First-principles data

r²SCAN gives an O vacancy with added H near the interface of Al2O3 on As-terminated In0.5Ga0.5As(001) (5.2 Å into the amorphous Al2O3 from interface 1, the upper As-terminated (001) face of In0.5Ga0.5As against Al2O3) (remark: one site in one model; a lower structure may be missing; not checked against measurements) a binding energy of H in the p-type limit (EF at the In0.5Ga0.5As VBM, free-atom reference, positive if bound) of 2.80 eV, a H binding energy relative to the gas-phase atom (positive when bound, EF midway between the VBM and CBM of In0.5Ga0.5As) of 2.90 eV and an E_bind(H) (isolated-atom reference, exothermic positive, EF = E_CBM of In0.5Ga0.5As) of 2.99 eV.
HISS predicts that P on Si's site with added H near the interface of Si4O5N2 on Si(001) (3.5 Å into the Si from interface 1) (remark: one site in one model; its depth differs with its charge; not checked against measurements) has an E_bind (isolated H atom reference, EF = E_VBM(Si), > 0 if bound) of 1.86 eV, an Eb vs. free H atom (EF at Si midgap, positive if bound) of 1.48 eV and a binding energy Eb with respect to a free H atom (EF at the Si CBM, Eb > 0 if bound) of 2.18 eV.
HSE predicts that O on N's site with added H near the interface of Al2O3 on GaN(0001) (4.1 Å from the Al2O3/Ga-face GaN(0001) interface (interface 1), on the GaN side) (remark: one site in one model; the passivant doesn't stay bonded at the defect; its depth differs with its charge; not checked against measurements) has a binding energy of H in the p-type limit (EF at the GaN VBM, free-atom reference, positive if bound) of 3.47 eV and a H binding energy relative to the gas-phase atom (positive when bound, EF midway between the VBM and CBM of GaN) of 1.86 eV.
HSE gives a Si dangling bond (backed by two C and one O) with added H near the interface of SiO2 on 3C-SiC(001) (0.7 Å into the 3C-SiC from interface 1) (remark: one site in one model; a lower structure may be missing; this method missed its lab check) an Eb(H) at constant q = 0 (vs. free H atom, Eb > 0 means bound) of 3.77 eV, a binding energy (positive if bound) relative to a free H atom (Fermi level at the VBM of 3C-SiC) of 2.32 eV, a binding energy (positive if bound) relative to a free H atom (Fermi level at mid-gap of 3C-SiC) of 3.43 eV and a binding energy (positive if bound) relative to a free H atom (Fermi level at the CBM of 3C-SiC) of 3.77 eV.